Within r²SCAN, Sc2BAs3O12 in P63/m is found to have a net magnetic moment μ of 0.00 Bohr magnetons per atom.

The (100) face of ordered Ga0.375Al0.625Sb in P-4 was studied in r2SCAN+rVV10, where its surface energy σ equals 0.92 J/m^2.